Calculations on SrCa6Mg5 [Cmmm] with r²SCAN yield a states at the Fermi level per eV per atom of its element (Sr 4d) of 0.95 and a states at the Fermi level per eV per atom of its element (Ca 3d) of 0.81.

With r²SCAN, we obtain for LaPt2P2 [P4/nmm] an interband ε2 (0.5 eV) of 36, an interband ε2 (0.75 eV) of 32, an interband ε2 (1 eV) of 28, an interband ε2 (1.25 eV) of 20, an interband ε2 (1.5 eV) of 15 and an interband ε2 (2 eV) of 15.